Simulation summary

With r2SCAN+rVV10, we obtain for SiTeS [#14] (at a temperature of 300 K) a heat-carrier mean free path (median) of 23 nm, a median speed of heat-carrying phonons of 1.7 km/s and a thermal-conductivity-weighted median phonon lifetime of 13 ps.

With r2SCAN+U, we obtain for zinc manganese tantalum oxide (Zn₂MnTa₂O₈) [#15] (at a temperature of 600 K) a heat-carrier mean free path (median) of 17 nm, a median speed of heat-carrying phonons of 2.4 km/s and a thermal-conductivity-weighted median phonon lifetime of 6.6 ps.

With r2SCAN, we obtain for AgScTe₂O₈ [#65] (at a temperature of 300 K) a heat-carrier mean free path (median) of 15 nm, a median speed of heat-carrying phonons of 3.0 km/s and a thermal-conductivity-weighted median phonon lifetime of 4.8 ps.

With r2SCAN+rVV10, we obtain for sodium barium tantalum sulfide (NaBa₃TaS₆) [#167] (at a temperature of 600 K) a heat-carrier mean free path (median) of 16 nm, a median speed of heat-carrying phonons of 2.2 km/s and a thermal-conductivity-weighted median phonon lifetime of 7.0 ps.